Computed values

compound, system, theory, remark, result
clean TiN(100) surface, "reaction Mo(CO)6 → Mo(CO)5* + CO* at a full inhibitor layer of benzenethiol (bound by PhSH → C6H5S* + ½ H2; 2.8 per nm²), A = 1.78 nm² per cell", rev-vdW-DF2//r²SCAN+rVV10, "not checked against measurements; from a constrained structure, not a true saddle; the inhibitors move aside, over an unknown barrier", "transition-state energy (relative to the separated reactants) 1.08 eV; shift of the transition-state energy by the inhibitor (inhibited less uninhibited surface, each at its best site) 1.65 eV"
bare Mo(110), "reaction [C4H9S]* + Al(iBu)3 → iBu* + [C4H9S]Al(iBu)2 (Al(iBu)3 = triisobutylaluminium) at a full inhibitor layer of butanethiol (bound by BuSH → C4H9S* + ½ H2; 5.9 per nm²), 1.54 nm² cell", r²SCAN+rVV10, "not checked against measurements; an inhibitor lifts off the surface, over an unknown barrier; from a constrained structure, not a true saddle", transition-state energy (relative to the separated reactants) 5.87 eV; activation barrier (from the adsorbed state) 6.57 eV